Computed values

[r2SCAN ΔSCF on r2SCAN+rVV10 geometries] α-cristobalite SiO2(101) with 2.4 OSiMe3 and 2.4 OH per nm², F atom (bonded to Ta) of intact adsorbed TaF5, coverage 0.61 per nm² (remark: its lab check passed, but had no case like this; one of several forms of this termination): EB(F 1s) (adsorbate-free surface E_vac = 0, calibrated to one experimental line) = 691.52 eV